First-principles data

Cu$_{3}$Si$_{2}$ [R$\bar{3}$m, no. 166] was studied in PET-OMat-S (machine-learned potential), where its elastic constant C44 equals 54.08 GPa, its Poisson's ratio (Hill average) equals 0.365, its longitudinal speed of sound in a polycrystal equals 5.152 km/s, its transverse speed of sound in a polycrystal equals 2.377 km/s and its elastic Debye temperature equals 342.7 K.
The (11$\bar{2}$0) surface of ScS [P6$_{3}$/mmc, no. 194] (3.6 Å thin film) was studied in DFT (r2SCAN), where its work function equals 3.73 eV.
Zr$_{6}$N$_{5}$O [C2/m, no. 12] was studied in DFT (r2SCAN), where its bulk modulus equals 247 GPa.
Within HSEsol, the neutral $\mathrm{V_{Hf}}$ defect (site 2 of 3) in Hf$_{3}$Zr$_{2}$CN$_{4}$ [R3m, no. 160] (30-atom supercell) is found to have a density of states within about 0.4 eV of the Fermi level of 0.200 states/eV per atom.
LaNb$_{2}$Fe$_{9}$ [C2/m, no. 12] was studied in DFT (r2SCAN), where its density of states within about 0.4 eV of the Fermi level equals 0.779 states/eV per atom, its spin polarisation near the Fermi level equals -9.16 % and its largest spin moment on one atom equals 2.720 μB.
Within DFT (r2SCAN), the $\mathrm{Bi_{Ge}}$ defect in Zn$_{2}$GeSiN$_{4}$ [I$\bar{4}$, no. 82] (site fraction 1/4) is found to have a lattice constant a of 4.543 Å, a lattice constant c of 8.707 Å, a mean distance from the doped site to its 4 nearest neighbours of 2.183 Å and a change in volume per atom of 4.148 %.
The (0001) surface of RhAl$_{3}$ [P6$_{3}$/mmc, no. 194] (3.9 Å thin film) was studied in rev-vdW-DF2, where its density of states within about 0.2 eV of the Fermi level equals 1.534 states/eV per atom.
Within hybrid DFT (HSE06), a (11$\bar{2}$0) slab of BeZnS$_{2}$ (t$_{film}$ ≈ 7 Å, surface ∥ parent {110}_cubic, outermost S → Se) is found to have an ionization potential of 6.85 eV.
The neutral $\mathrm{V_{Cd}}$ defect (site 4 of 5) in Cd$_{5}$Zn$_{2}$STe$_{6}$ [P1, no. 1] (28-atom supercell, referenced to the pure elements) was studied in DFT-PBEsol, where its formation energy equals 2.32 eV.
MgHg$_{4}$SeTe$_{4}$ [Imm2, no. 44] was studied in hybrid DFT (HSE06), where its calculated widest gap near the Fermi level equals 0.299 eV and its calculated gap between filled and empty levels equals 0.299 eV.
SrGa$_{2}$Al [Pnma, no. 62] was studied in DFT (LDA) (remark: doubtful: it includes the strain energy of another functional's geometry), where its formation energy equals -0.43 eV/atom.
Within optPBE-vdW, the (0001) surface of NpI$_{3}$ [P6$_{3}$/m, no. 176] (9.1 Å thin film) (remark: not the ground state; doubtful) is found to have a work function of 4.82 eV.
The neutral $\mathrm{H_{i}}$ defect in Mo$_{3}$VS$_{6}$Se$_{2}$ [P$\bar{6}$m2, no. 187] (36-atom supercell) was studied in HSEsol (remark: doubtful), where its net spin moment of the cell equals 0.500 μB and its largest spin moment on one atom equals 0.246 μB.
The (110) surface of MgAgSn [F$\bar{4}$3m, no. 216] (9.1 Å thin film) was studied in DFT (r2SCAN), where its mean distance to the nearest neighbour equals 2.771 Å, its distance between the film's outermost nuclei equals 7.141 Å and its shortest distance between two atoms equals 2.729 Å.
ordered Zr$_{0.5}$Ti$_{0.5}$As [P6$_{3}$mc, no. 186] was studied in PET-MAD-S 1.6 (machine-learned potential), where its lowest optical phonon at the zone centre (negative if imaginary) equals 94.90 cm⁻¹.
The (100) surface of BaSrCrO$_{4}$ [P2$_{1}$/m, no. 11] (11.1 Å thin film) was studied in SevenNet-0 (machine-learned potential), where its surface energy equals 0.55 J/m2.